Calculated properties

Compound & Case & Theory & Remark & Initial-state In 1s core-level binding energy shift relative to the In average in the defect-free film [eV] & Initial-state contribution to the In 1s binding energy shift, referenced to the same atom with no defect present [eV] \\
\hline
low-density a-InGaZnO$_{4}$ model with ρ = 4.75 g·cm⁻³ & In atom (neighbours O at 2.03, 2.04, 2.20 and 2.22 Å; nearest metal In at 3.27 Å; 2.3 Å from the defect) at an O vacancy (charge +2; the missing O was bonded to 3 In; nearest metals In at 2.2 Å, In at 2.3 Å, In at 2.6 Å, Ga at 3.3 Å and Zn at 3.7 Å) & r²SCAN & not checked against measurements; a learned potential made the glass; includes a lasting rearrangement of the glass; without the cell's charged background, about 0.2 eV higher per unit of positive charge; with the core hole its sign may differ & 1.22 & 0.97 \\